triclinic TiGe16Si15S48 (P1), gap: HSE06, wavelength: 589, thickness: 500 by r2SCAN+D4 with independent particles and HSE06's gap, where absorption reaches 1 per μm -> photon energy at α = 1 × 10⁴ cm⁻¹ 2.61 eV